MnZn2N3(100) (No. 36), film 9.4 angstroms in thickness / WC (remark: not the ground state) / DOS within ~0.2 eV of E_F 0.249 states/eV per atom / spin polarization around the Fermi energy -13.13 % / largest single-site spin moment (m_max) 1.597 μ_B
CaPd2Sn(10-10) (No. 194), film 11.8 angstroms in thickness / HSE12 / DOS within ~0.2 eV of E_F 0.396 states/eV per atom
Ni5As(110) (No. 12), film 8.1 angstroms in thickness / HSE06 / DOS within ~0.2 eV of E_F 0.579 states/eV per atom
Sc3RuAg2 (P4/mmm), (110) surface, 6.9 Å film / AM05 / DOS within ~0.2 eV of E_F 0.890 states/eV per atom